When NaPb₂YBr₈ in #10 is calculated with r²SCAN+rVV10 shifted to the HSE06 gap, the refractive index at 589 nm (at 36° from c) is 2.08, the refractive index at 589 nm (at 37° from a) is 2.10 and the refractive index at 589 nm (along b) is 2.10.